Computed values

PBEsol+D3(BJ)+SOC gives HfTeCl2 in R3m an E_form of -1.1 eV atom⁻¹.